Simulation summary

We ran WC on cubic Yb₄S₃O (space group Pm-3m, no. 221) (remark: doubtful: it includes the strain energy of another functional's geometry) and found that its ΔH_mix relative to YbO (Fm-3m) and YbS (Fm-3m) is 154.7 meV/atom. When tetragonal Yb₂SO (space group P4/mmm, no. 123) is calculated with PBE (remark: doubtful), the ΔH_mix relative to YbO (Fm-3m) and YbS (Fm-3m) is 215.4 meV/atom.